r2SCAN run on Ti6NbZn5 in Cmmm finished: Ti 3d PDOS at EF (states/eV/Ti atom) = 1.06, Nb 4d PDOS at EF (states/eV/Nb atom) = 0.48, Zn 3d PDOS at EF (states/eV/Zn atom) = 0.019